Simulation summary

NaLiTi2H2F12 (space group C2/c)
functional: G0W0 from r2SCAN
least direct gap by G0W0 from r2SCAN: 9.39 eV
excess of the least direct gap over the band gap by G0W0 from r2SCAN: 0.00 eV